Computed values

B interstitial at the Σ5 (310)[001] symmetric tilt GB in fcc Cu, GB coverage: 1 B/(0.20 nm²), loading: tension along the GB normal, T: 0 K, lateral lattice: fixed, bicrystal: 40 sites, min. width: 3.6 Å, GB spacing: 12 Å by DFT-PBEsol (remark: not checked against measurements; usually a few % past an instability) -> maximum normal stress in a first-principles tensile test 20.2 GPa